First-principles data

compound; space group; case; functional; remark; result
clean Ru(0001); -; band of the antisymmetric C-H stretch of CH2 bonded to C and three Ru (one mode per cell) at the reacting site before the step Et* → CH2=CH2* + H* (earlier: Et is adsorbed alone), simulation cell of 1.0 nm²; DFT (PBEsol); not checked against measurements; infrared intensity (per cell, field normal to the surface) 0.0 km/mol
Hf0.5Zr0.5O2 (Pca2₁) doped with Ti at 12.5% of the cation sublattice; -; (111) film, 0% biaxial strain, Hf14Zr14Ti4O64 SQS cell, homogeneous polarization switching via Pbcm with O crossing the cation planes; DFT (r2SCAN); not checked against measurements; "switching barrier 135.7 meV per formula unit; energy of the reversed state relative to the start, with the dopants left in place 1.5 meV per formula unit; spontaneous polarization (half the charge switched along c) 73.8 μC/cm²"
gaseous Sb(OEt)3; -; name: triethoxoantimony; CCSD(T)//ωB97X-D3(BJ); not checked against measurements; "vertical ionization energy 9.54 eV; adiabatic electron affinity 0.22 eV; anion vertical detachment energy 2.08 eV"
layered hexagonal (held flat) Zn0.67Mg0.33O with Li on 8.33% of the cation sites and compensating vacancies on 4.17% of the O sites; -; stress-free, one quasi-random Zn28Mg16Li4O46 cell; DFT (PBEsol); not checked against measurements; energy relative to the wurtzite phase 37.7 meV per formula unit
rhombohedral YOF; -; Co(Y) defect; hybrid DFT (HSE06); -; "distance from the Co atom to its nearest neighbour, O (charge +1) 1.78 Å; displacement of the Co atom from the lattice site (charge +1) 0.66 Å; distance from the Co atom to its nearest neighbour, O (charge 0) 1.84 Å; displacement of the Co atom from the lattice site (charge 0) 0.56 Å; distance from the Co atom to its nearest neighbour, O (charge -1) 2.06 Å; displacement of the Co atom from the lattice site (charge -1) 0.35 Å"
amorphous gallium-zinc oxide (1:5 Ga:Zn); -; "O atom (bonded to 1 Ga and 3 Zn; 3.92 Å from the defect) at interstitial H (charge -1; as a hydroxyl; nearest metals Zn at 2.5 Å, Zn at 2.6 Å, Zn at 2.7 Å, Zn at 2.8 Å and Zn at 2.9 Å)"; LAK on r²SCAN geometries; "such values missed their lab check; a learned potential made the glass; metals trap two of the electrons, and in HSE06 such forms are almost never as stable as charge +1; includes a lasting rearrangement of the glass"; quadrupole coupling C_Q of ¹⁷O 3.22 MHz
polar Pca2₁ Hf0.5Zr0.5O2 with cation-site fractions of 3.12% Zn and 3.12% W; -; at zero stress, one Hf15Zr15ZnWO64 SQS realization, spatially uniform switching, roles of polar and spacer layers exchanged; HSE06 on r²SCAN+rVV10 geometries; another path to the same state is lower; calculated band gap (at the transition state) 4.31 eV
α-quartz SiO2(10-10) with 7.6 vicinal silanols per nm², after replacing 7.6 OH per nm² by Cl; -; cell area 1.31 nm²; r²SCAN+rVV10; from a provisional projection; "mean Cl-Si ICOHP (added Cl bonded to 1 Si) -8.35 eV; mean Cl-Si bond order ICOBI (added Cl bonded to 1 Si) 0.92"
one Br atom on free-standing monolayer h-BN with a four-atom hole (one N and its three neighbours) whose 6 rim atoms each carry one H; -; -; r²SCAN+rVV10; r2SCAN+rVV10 missed the one such barrier measured; "energy relative to the free atom (at the transition state for passing through) 1.12 eV; energy relative to ½ Br2 (at the transition state for passing through) 2.27 eV; energy relative to an adatom on the pristine sheet (at the transition state for passing through) 1.64 eV"
fully strained Si0.5Ge0.5 on Si(001); -; "Ge atom (bonded to 2 Si at 2.40 to 2.65 Å and 2 Ge at 2.45 to 2.51 Å; 2.1 Å from the defect's centre; 4.6 Å into the Si0.5Ge0.5 from the interface) at a Ge vacancy (charge -2; 3.5 Å into the Si0.5Ge0.5 from the interface) in a stack"; HSE06 ΔSCF; "atoms' shifts narrowly missed their lab check; one small model of the interface"; core-level Ge 2p binding-energy shift (relative to the same atom without the defect) -0.87 eV
TiSi2; Cmcm; interstitial B (B(i)) diffusion, on the way B takes a site of Si and pushes that atom out, at the highest saddle for diffusion along [001], B next to 2 Ti and 4 Si; DFT (r2SCAN); rough, from a coarse k-mesh; relaxation volume 11.2 Å³
amorphous In-Ga-Zn oxide (In:Ga:Zn = 2:1:3); -; "In atom (neighbours O at 2.03, 2.05, 2.07 and 2.12 Å; nearest metal In at 3.11 Å; 2.44 Å from the defect) at an O vacancy (charge +2; the missing O was bonded to 2 In and 1 Zn; nearest metals Zn at 2.1 Å, In at 2.4 Å, In at 2.8 Å, Zn at 3.1 Å and Zn at 3.1 Å)"; DFT (r2SCAN); "not checked against measurements; a learned potential made the glass; includes a lasting rearrangement of the glass; without the cell's charged background, about 0.2 eV higher per unit of positive charge; with the core hole its sign may differ"; "initial-state In 1s binding-energy shift (relative to its element's mean in the defect-free film) 0.42 eV; initial-state In 1s binding-energy shift (relative to the same atom without the defect) 0.60 eV"
Si dangling bond bonded to three C atoms near the interface between nitrided SiO2 and the polar faces of 4H-SiC; -; 0.7 Å into the 4H-SiC from interface 1, the Si face, (0001), of 4H-SiC against nitrided SiO2, total charge 0, reaction: Si• + H2S → Si-SH + H; r²SCAN+rVV10; "one path at one site in one model; the bonds that change differ from those named; the end was held apart, and is no minimum; not checked against measurements"; energy of the final state relative to the neutral dangling bond alone and H2S in the gas 0.41 eV
θ-Al2O3; -; (V(Al)–Hf(Al)) defect complex, charge -1, spin 1/2, on the Al site with 4 O at a mean 1.77 Å and the Al site with 6 O at a mean 1.93 Å, about Cs symmetry, nucleus: O with 4 Al at 1.80 to 2.07 Å, 2.62 Å from the atom with the most spin, mean of 2 alike; hybrid DFT (HSE06); -; "principal ¹⁷O hyperfine value (smallest in size) -1.14 MHz; principal ¹⁷O hyperfine value (middle in size) -1.19 MHz; principal ¹⁷O hyperfine value (largest in size) -18.6 MHz; core-polarization part of the isotropic ¹⁷O hyperfine coupling 4.48 MHz"
chlorinated m-HfO2(-111) with 9.2 Cl/nm²; -; ligand transfer Cl* + SiI(CH3)3 → I* + SiCl(CH3)3, which hands I to a top Hf atom (originally bonded to 4 O and 3 Cl), cell area 1.31 nm²; RPBE//r²SCAN+rVV10; "not checked against measurements; a far lower form of the product probably exists; includes the strain of a crowded layer"; "reaction energy (from the separated reactants to the separated products) 0.25 eV; reaction energy (from the separated reactants to the adsorbed products, before desorption) 2.94 eV"
amorphous indium-zinc oxide (1:3 In:Zn); -; "In atom (bonded to 5 O; 3.95 Å from the defect) at interstitial H (charge -1; as H on metal; nearest metals Zn at 1.7 Å, In at 1.9 Å, Zn at 2.2 Å, In at 2.5 Å and Zn at 2.9 Å)"; DFT (r2SCAN); "not checked against measurements; a learned potential made the glass; usually not the lowest form at this charge; without the cell's charged background, about 0.2 eV higher per unit of positive charge; with the core hole its sign may differ"; "initial-state In 1s binding-energy shift (relative to its element's mean in the defect-free film) -0.07 eV; initial-state In 1s binding-energy shift (relative to the same atom without the defect) -0.05 eV"
the gas-phase protolysis Rh(EtCp)(CO)2 + CH3CH2OH → Rh(CH3CH2O)(CO)2 + EtCpH; -; EtCpH: 1-ethylcyclopentadiene; ωB97X-D3(BJ); -; "H-C distance (new bond in the second product) 1.11 Å; H-C Mayer bond order (new bond in the second product) 0.92"
amorphous In-Ga-Zn oxide (In:Ga:Zn = 1:1:4); -; "O atom (neighbours Ga at 1.89 Å (which has 4 O), Zn at 1.97 Å (4 O), Zn at 2.06 Å (4 O), Zn at 2.08 Å (3 O); 2.61 Å from the defect) at an O vacancy holding one H (charge -1; as H on metal; the missing O was bonded to 2 Ga and 2 Zn; nearest metals Zn at 1.3 Å, Ga at 1.9 Å, Ga at 2.4 Å, Zn at 2.5 Å and Zn at 2.9 Å)"; HSE06 ΔSCF on r²SCAN geometries; "not checked against measurements; a learned potential made the glass; metals trap two of the electrons, and in HSE06 such forms are almost never as stable as charge +1; without the cell's charged background, about 0.2 eV higher per unit of positive charge"; core-level O 1s binding-energy shift (relative to its element's mean in the defect-free film) 0.68 eV
HfZrO4; Pc; F on O's site next to Y on Zr's site, polar orthorhombic phase, Hf and Zr in alternate (001) planes, charge -1, spin 1/2, on the O site with 1 Hf and 2 Zr at a mean 2.11 Å, about C1 symmetry, nucleus: Y with 7 O at 2.14 to 3.05 Å and 1 F at 2.34 Å, part of the defect, 4.01 Å from the atom with the most spin; DD-PBE0 on HSE06 geometries; "hardly checked against measurements for such a metal; this charge is never the stable one; the isotropic part lacks core polarization"; "isotropic ⁸⁹Y hyperfine coupling a 0.12 MHz; axial ⁸⁹Y hyperfine coupling b (A∥ = a + 2b) -0.04 MHz"
RuO4 adsorbed on fluorinated rutile SnO2(110), with 4.7 terminal F and 4.7 bridging F per nm²; -; coverage 0.78 per nm², intact; HSE06-D3//r²SCAN+rVV10; "not checked against measurements; depends on the slab's thickness"; adsorption energy (negative if bound) -0.48 eV
the transition state of the gas-phase insertion SiCl(CH3)3 + GeH2 → CH3Si(CH3)2GeH2Cl; -; singlet path; ωB97X-D3(BJ); -; "magnitude of the imaginary frequency 208 cm-1; total Hirshfeld charge on the first reactant's atoms 0.02 e"
clean Au(111); -; ordered monolayer of the phosphonic acid C11H25O4P (R-PO(OH)2 → RPO3H* + ½ H2, R = 11-hydroxyundecyl), 4.58 molecules/nm², 1 per cell; rev-vdW-DF2; "this kind of calculation missed its lab check; such tilts were far too large; without the herringbone reconstruction"; tilt of the tails from the surface normal 38 degrees
CoCl2(10-14) with one added CoCl2 unit; -; reaction Co* + 2 Cl* + 2 Hhfac(g) → Co(hfac)2(g) + 2 HCl(g) at the added Co atom (originally bonded to 4 Cl), 1.49 nm² cell; rev-vdW-DF2//r²SCAN+rVV10; "r2SCAN+rVV10 missed its lab check on which materials etch; another spin state is close in energy"; overall reaction energy per atom removed 0.66 eV
SiF(ads) on Rh(100); -; A = 1.16 nm²; rev-vdW-DF2; -; "work function (13.8 per nm²) 6.38 eV; mean Bader charge per adsorbate (13.8 per nm²) 0.94 e"